Computed values

1. Sc₃Li₂NaN₃Cl₃ [Cm], +2.4% biaxial strain in the (010) plane, other dimensions held: DFT-PBEsol (remark: doubtful) electron effective mass 0.92 electron masses